Simulation summary

crystal, symmetry, functional, volume [Å³/atom]
RbCoF5, P4/m, r2SCAN+U, 16.1